Calculated properties

- VZn2Al (P4/mmm), cell parameters taken from NbZn2Al: HISS+SOC lowest optical-branch frequency at the BZ center (negative for an imaginary mode) 142.8 1/cm
- Mg2LaNbO6 (R3): r²SCAN lowest optical-branch frequency at the BZ center (negative for an imaginary mode) 113.3 1/cm
- Zr4S5Se3 (Pm): rVV10 lowest optical-branch frequency at the BZ center (negative for an imaginary mode) 26.56 1/cm
- MgGeO3 (P21/m): SevenNet-0+D3(BJ) (machine-learned potential) lowest optical-branch frequency at the BZ center (negative for an imaginary mode) 82.34 1/cm
- CsK3H4 (I4/mmm), pressure: 3 GPa: GGA-PBEsol lowest optical-branch frequency at the BZ center (negative for an imaginary mode) 37.80 1/cm, one-third of the trace of the high-frequency dielectric tensor 3.184, polarization-averaged long-wavelength refractive index 1.784, birefringence Δn (ne − no) -0.008
- BaMoBiO6 (P312), cell parameters taken from BaMoSbO6: r²SCAN lowest optical-branch frequency at the BZ center (negative for an imaginary mode) 18.09 1/cm
- Mg2Hg2S3Te (Cmmm): GGA-PBEsol lowest optical-branch frequency at the BZ center (negative for an imaginary mode) 38.68 1/cm
- BaS3 (Aea2): HSE06 lowest optical-branch frequency at the BZ center (negative for an imaginary mode) 40.18 1/cm